We ran DFT (r2SCAN) on La₂Rh₂Cu in #15 and found that its average QTAIM atomic volume of La is 21.9 Å^3, its average QTAIM atomic volume of Rh is 22.3 Å^3 and its average QTAIM atomic volume of Cu is 18.0 Å^3.

When Sr₃Pt₂In₃ in #12 is calculated with DFT (r2SCAN), the average QTAIM atomic volume of Sr is 21.0 Å^3, the average QTAIM atomic volume of Pt is 29.1 Å^3 and the average QTAIM atomic volume of In is 35.8 Å^3.

When Na₂TlCrBr₆ in #146 is calculated with r²SCAN+U+rVV10, the average QTAIM atomic volume of Na is 9.6 Å^3, the average QTAIM atomic volume of Tl is 32.0 Å^3, the average QTAIM atomic volume of Cr is 10.3 Å^3 and the average QTAIM atomic volume of Br is 38.5 Å^3.

We ran DFT (r2SCAN) on Rh₃GeBi₂ in #36 and found that its average QTAIM atomic volume of Rh is 18.0 Å^3, its average QTAIM atomic volume of Ge is 14.5 Å^3 and its average QTAIM atomic volume of Bi is 22.7 Å^3.